r2SCAN meta-GGA run on monoclinic B2EuF10H (P21/m, monoclinic) finished: μ_Eu = 5.86 Bohr magnetons
r2SCAN meta-GGA run on Zr3Ru2RhGa3 (P-62m) finished: second-order elastic constant C11 = 244 GPa, second-order elastic constant C12 = 125 GPa, second-order elastic constant C13 = 146 GPa, second-order elastic constant C33 = 174 GPa, second-order elastic constant C44 = 73.0 GPa
r²SCAN+rVV10 run on orthorhombic La2PSe (Pmmn, orthorhombic) finished: ΔE_f = -2.12 eV/atom
r2SCAN meta-GGA run on WNi2Pt (Pnma) finished: average Bader volume per W atom = 13.0 Å³, average Bader volume per Ni atom = 10.6 Å³, average Bader volume per Pt atom = 17.2 Å³
r²SCAN shifted to the HSE06 gap run on orthorhombic HLi2N (Pnma, orthorhombic) finished: refractive index for 589 nm light polarised parallel to the a-axis = 1.90, refractive index at 589 nm for light polarized along b = 1.83, index of refraction for c-polarized light (589 nm) = 1.87
r2SCAN meta-GGA run on hexagonal AsGeN2V4 (P-6m2, hexagonal) finished: absorption cross section per particle volume (C_abs/V) for a small sphere immersed in water, 400 to 700 nm = 15 μm²/μm³, absorption cross section per particle volume (C_abs/V) for a small sphere immersed in water, 700 to 1350 nm = 4.0 μm²/μm³
r2SCAN meta-GGA run on tetragonal AuRh2Zr2 (P4/mbm, tetragonal) finished: Fermi-level density of states = 0.66 per eV per atom
r2SCAN meta-GGA run on tetragonal Pd12TaY3 (P4/mmm, tetragonal) finished: density of states at the Fermi energy including spin-orbit interaction = 0.18 per eV per atom
r2SCAN meta-GGA run on orthorhombic BiIn2O8Sb (Cmmm, orthorhombic) finished: bandgap (r2SCAN, SOC not included) = 0.31 eV
r²SCAN+U run on CuPdP2O7 (C2/c) finished: occupation n_2p per O atom = 5.0, centre of gravity of the occupied O 2p states with respect to the top of the valence band = -4.35 eV
r2SCAN meta-GGA run on hexagonal AsSc (P63/mmc, hexagonal) finished: ε_1 at 633 nm = 9.7, ε_2 at 633 nm = 11
r²SCAN+U run on triclinic Np3O12Rb2Ru (P-1, triclinic) finished: occupation n_4d per Ru atom = 5.7, centre of gravity of the occupied Ru 4d states with respect to the top of the valence band = -3.90 eV, occupation n_2p per O atom = 4.6, centre of gravity of the occupied O 2p states with respect to the top of the valence band = -3.76 eV
r2SCAN meta-GGA run on Ti2Cr4Al3C3 (C2/c) finished: worst-axis ρ_0λ = 77.9 ×10⁻¹⁶ Ω m²
r²SCAN+U+rVV10 run on triclinic BaCl8Co2Cu (P-1, triclinic) finished: calculated E_g = 0.77 eV
HSE06 hybrid DFT run on triclinic CeCl8NaSn2 (P-1, triclinic) finished: calculated E_g = 4.08 eV
r2SCAN meta-GGA run on ScIrAl5 (P4/mmm) finished: average Sc Bader charge = 1.34 e, average Ir Bader charge = -5.19 e, average Al Bader charge = 0.77 e
HSE06 hybrid DFT run on rhombohedral La3Sr3Te8Y (R-3m, rhombohedral) finished: calculated E_g = 0.00 eV
r2SCAN meta-GGA run on monoclinic C3Mo2ScY (Cm, monoclinic) finished: CIELAB lightness L* = 73, a* (CIELAB colour) = 1, CIELAB yellow-blue coordinate b* = 1, chroma C* = 2
r2SCAN meta-GGA run on Y2Al3Ge (Pmm2) finished: occupation n_4p per Ge atom = 3.1, germanium 4p band centre (filled states only, Fermi level at zero) = -3.32 eV
r2SCAN meta-GGA run on ZrTaCr4 (F-43m) finished: unscreened free-carrier plasma energy ħω_p = 4.43 eV, lowest plasmon energy ħω_pl = 10.51 eV, absorptance averaged over the solar spectrum in the opaque limit = 38 %, visible transmittance T_vis at a film thickness of 10 nm = 9 %, average interband dielectric loss factor ε″ over the 800–2500 nm band = 31
GW (G0W0@r²SCAN) run on rhombohedral BO2Rb (R-3c, rhombohedral) finished: calculated E_g = 7.31 eV
r²SCAN shifted to the HSE06 gap run on trigonal KLa(SO4)2·H2O (P3221, trigonal) finished: direct absorption onset at α = 1 μm⁻¹ = 7.67 eV, calculated energy difference ΔE (absorption onset minus band gap) = 0.01 eV, direct absorption onset at α = 10 μm⁻¹ = 7.76 eV, direct contribution to the absorption coefficient at 589 nm = 0.00 per μm, ideal solar conversion efficiency of a 0.5 micron thick PV cell without phonon-assisted absorption = 0.0 %
HSE06 hybrid DFT run on monoclinic CuNaSe3Ti (P21/m, monoclinic) finished: calculated E_g = 0.65 eV
r²SCAN+U+rVV10 run on rhombohedral Cl8Co2CrK (R-3, rhombohedral) finished: energy above the convex hull = 79 meV/atom, ρ = 2.90 g cm⁻³
r²SCAN+rVV10 shifted to the HSE06 gap run on monoclinic Bi2ClRhS4 (C2/m, monoclinic) finished: refractive index n for 589 nm light polarised almost normal to the a–b plane = 3.47, refractive index for 589 nm light polarised at an angle of 3° to the a-axis = 4.14, refractive index at 589 nm for light polarized along b = 5.14
r2SCAN meta-GGA run on FeNiPt (Cm) finished: net spin moment = 1.43 μB/atom
r²SCAN+rVV10 run on monoclinic PaRb3Sn2Te6 (C2/m, monoclinic) finished: atomic volume = 38.0 Å³/atom
r2SCAN meta-GGA run on triclinic Ag2La8NRu (P-1, triclinic) finished: atomic volume = 30.1 Å³/atom
r2SCAN meta-GGA run on rhombohedral Ag5Mg5Zn2 (R-3m, rhombohedral) finished: absorption cross section per particle volume (C_abs/V) for a small sphere immersed in water, 400 to 700 nm = 15 μm²/μm³, absorption cross section per particle volume (C_abs/V) for a small sphere immersed in water, 700 to 1350 nm = 2.0 μm²/μm³
r2SCAN meta-GGA run on tetragonal CaIn5Y4 (P4/mmm, tetragonal) finished: 3d-projected local density of states at the Fermi level per eV per calcium atom = 0.45, 4d-projected local density of states at the Fermi level per eV per yttrium atom = 0.81, 5s-projected local density of states at the Fermi level per eV per indium atom = 0.053, 5p-projected local density of states at the Fermi level per eV per indium atom = 0.25
r2SCAN meta-GGA run on tetragonal Mg2MoN4Zn (I-42m, tetragonal) finished: bulk-to-shear modulus ratio = 2.20, longitudinal elastic wave velocity (v_l) = 7.15 km/s, shear-wave speed c_s = 3.81 km/s, average sound velocity = 4.25 km/s, θ_D = 545 K, minimal lattice thermal conductivity (k_min) = 1.5 W/m-K
r2SCAN meta-GGA run on Pd13Ga5 (C2/m) finished: intraband plasma frequency = 3.62 eV, Fermi velocity v_F (rms) = 5.66 ×10⁵ m/s, electrical resistivity times electron MFP = 22.4 ×10⁻¹⁶ Ω m², ω_p,min = 2.96 eV, ω_p,max = 4.09 eV, ρ_0λ along the best axis = 18.2 ×10⁻¹⁶ Ω m²